Simulation summary

We ran MACE-MPA-0 (machine-learned potential) on Rh<sub>4</sub>Ni (No. 87) (at 5 GPa) and found that its frequency of the lowest Γ-point optical mode (negative values denote imaginary frequencies) is 137.8 cm^-1.
We ran GGA-PBEsol on SrPdF<sub>6</sub> (No. 225) (+1% biaxial strain in the (001) plane) and found that its frequency of the lowest Γ-point optical mode (negative values denote imaginary frequencies) is -27.76 cm^-1, its mean electronic dielectric constant ε<sub>∞</sub> is 2.252, its static refractive index n(0) averaged over directions is 1.501 and its birefringence Δn (n<sub>e</sub> − n<sub>o</sub>) is 0.002.
We ran SevenNet-l3i5 (machine-learned potential) on Ga<sub>3</sub>Al<sub>2</sub>N<sub>2</sub>P<sub>3</sub> (No. 160) and found that its arithmetic mean of the Voigt and Reuss shear moduli is 33.89 GPa, its VRH Young's modulus is 89.89 GPa, its single-crystal elastic constant C11 is 139.9 GPa, its single-crystal elastic constant C12 is 73.62 GPa, its single-crystal elastic constant C13 is 47.62 GPa and its single-crystal elastic constant C33 is 157.7 GPa.
When Na<sub>2</sub>LaBiS<sub>4</sub> (No. 10) (+1.5% uniaxial strain along [100], other dimensions held) is calculated with HSE, the calculated bandgap energy is 2.59 eV.
When Pt<sub>2</sub>CoIn (No. 123) is calculated with WC, the mean density of states in a window of roughly ±0.2 eV centred on E<sub>F</sub> is 1.187 states/eV per atom, the Fermi velocity averaged over the Fermi surface is 2.111 10⁵ m/s, the spin polarization near the Fermi level is -79.66 % and the maximum local spin moment is 1.699 μB.
We ran HSE06+D3 on tetrachloroplumbane (PbCl<sub>4</sub>) (No. 121) (at 1.5 GPa) and found that its change in cell volume is -16.50 %.
We ran HSE on RuCoAl (No. 63) (+0.8% biaxial strain in the (001) plane) and found that its net magnetic moment μ is 0.96 μ_B/atom.
We ran r²SCAN on SrMg<sub>5</sub>Bi<sub>4</sub> (No. 164) and found that its average volume per atom is 29.9 Å3/atom.
We ran r²SCAN+D3(BJ) on In<sub>3</sub>AlP<sub>3</sub>Bi (No. 8) and found that its average volume per atom is 26.5 Å3/atom.
When Ba2CdH6 (Fm-3m) (on the lattice of Ba2MgH6) is calculated with r²SCAN, the total (electronic + ionic) dielectric constant is 18.6.
When La<sub>5</sub>YSnSiC<sub>2</sub> (No. 71) is calculated with GGA-PBEsol, the enthalpy of formation is -0.40 eV per atom.
When La2AgCd3 (P-6m2) is calculated with GGA-PBEsol, the bulk modulus is 57 GPa.